First-principles data

dissociation of adsorbed B2 into 2 adsorbed B atoms on Ir(111) / r2SCAN+rVV10//rev-vdW-DF2 (remark: the same calculation in rev-vdW-DF2 missed its lab check) / forward barrier Ea,fwd, referenced to the adsorbed reactant 0.74 eV
reaction Ta(N(CH3)2)(NH2)* → Ta(N(CH3)2)* + NH2* on N-terminated ε-TaN(10-11) / r2SCAN+rVV10//rev-vdW-DF2 (remark: the same calculation in rev-vdW-DF2 missed its lab check) / forward barrier Ea,fwd, referenced to the adsorbed reactant 0.89 eV
the reaction Rh(acac)(CO)2* → Rh(acac)(CO)* + CO* on Rh(111) precovered with 3.8 NH per nm², 1.57 nm² cell, acac: acetylacetonate / r2SCAN+rVV10//rev-vdW-DF2 (remark: the same calculation in rev-vdW-DF2 missed its lab check on clean surfaces' barriers; the slab's lower magnetic state isn't used) / forward barrier Ea,fwd, referenced to the adsorbed reactant 0.42 eV / energy of the activated complex relative to the reactant in the gas phase -3.04 eV / transition-state destabilization relative to the clean surface, both energies referenced to the gas (positive = less stable) 0.67 eV
AlCl4* → AlCl3* + Cl* on the Al-terminated Al3Ta(110) surface / rev-vdW-DF2 (remark: this method missed its lab check) / forward barrier Ea,fwd, referenced to the adsorbed reactant 0.05 eV
MoF2* → MoF* + F* on Mo(110) already carrying 10.7 × 10¹⁴ C adatoms/cm², A = 1.12 nm² / rev-vdW-DF2 (remark: this method missed its lab check on clean surfaces' barriers; the surface itself rearranges; the layer rearranges into a higher form than its reference, and a lower one may exist; the layer has a lower arrangement that the search missed; may include a further rebuilding of the surface; the saddle is mainly another motion than the bond's breaking) / forward barrier Ea,fwd, referenced to the adsorbed reactant 0.59 eV
RuHCl(CO)3* → RuCl(CO)3* + H* on the Al-terminated RuAl(100) surface / rev-vdW-DF2 (remark: this method missed its lab check; the barrier may be too low, as DFT didn't follow the whole path) / forward barrier Ea,fwd, referenced to the adsorbed reactant 0.64 eV
CNC(CH3)NC* fragmentation step giving CH3CNC* + CN* on an Ru(0001) slab / r2SCAN+rVV10//rev-vdW-DF2 (remark: the same calculation in rev-vdW-DF2 missed its lab check) / forward barrier Ea,fwd, referenced to the adsorbed reactant 1.28 eV
SiBr2Cl2* → SiBrCl2* + Br* on the Si-terminated TaSi2(10-12) surface / rev-vdW-DF2 (remark: this method missed its lab check) / forward barrier Ea,fwd, referenced to the adsorbed reactant 0.36 eV / energy of the activated complex relative to the reactant in the gas phase -0.12 eV
SiF2I* → SiF2* + I* on Ru/Si-terminated RuSi(110) with the CsCl structure / RPBE//rev-vdW-DF2 / forward barrier Ea,fwd, referenced to the adsorbed reactant 0.28 eV
decomposition of adsorbed SiIOCH(CH2N(CH3)2)(CH3) to adsorbed dmap and adsorbed SiI on the Ni/Si-terminated (111) surface of NiSi, dmap: 1-dimethylamino-2-propoxide / RPBE//rev-vdW-DF2 (remark: close to its periodic image, so may depend on the cell's size; the barrier may be too low, as DFT didn't follow the whole path) / forward barrier Ea,fwd, referenced to the adsorbed reactant 0.32 eV
reaction Ti(CH3NCH2)(N(CH3)2)* → Ti(N(CH3)2)* + CH3NCH2* on Si-terminated C49-TiSi2(021) (axes a < c < b) / r2SCAN+rVV10//rev-vdW-DF2 (remark: the same calculation in rev-vdW-DF2 missed its lab check) / forward barrier Ea,fwd, referenced to the adsorbed reactant 1.02 eV
loss of iodine from SiIOCH(CH2N(CH3)2)(CH3)* to form SiOCH(CH2N(CH3)2)(CH3)* and I* on the Si-terminated (111) facet of NiSi2 / r2SCAN+rVV10//rev-vdW-DF2 (remark: the same calculation in rev-vdW-DF2 missed its lab check; close to its periodic image, so may depend on the cell's size) / forward barrier Ea,fwd, referenced to the adsorbed reactant 0.04 eV
WCl5(ads) → WCl4(ads) + Cl(ads) on the W(110) surface / RPBE//rev-vdW-DF2 (remark: it probably has a faster way to split) / forward barrier Ea,fwd, referenced to the adsorbed reactant 0.13 eV / energy of the activated complex relative to the reactant in the gas phase -3.47 eV
the reaction Al(CH3)F* → AlF* + CH3* on Al/Ni-terminated NiAl(110) / RPBE//rev-vdW-DF2 / forward barrier Ea,fwd, referenced to the adsorbed reactant 1.02 eV
MoO(OH)* → MoO2* + H* on the Si-terminated Mo3Si(110) surface / rev-vdW-DF2 (remark: this method missed its lab check) / forward barrier Ea,fwd, referenced to the adsorbed reactant 0.92 eV
CH2N* → CH2* + N* on the Si-terminated (10-11) surface of hexagonal MoSi2 / r2SCAN+rVV10//rev-vdW-DF2 (remark: the same calculation in rev-vdW-DF2 missed its lab check) / forward barrier Ea,fwd, referenced to the adsorbed reactant 1.12 eV